DFT results

VPt3 (P63/mmc)
functional: r²SCAN
magnetization allowing for noncollinear spins: 0.00 T
energy of the FM state above the lowest magnetic order (collinear or noncollinear): 20 meV per magnetic atom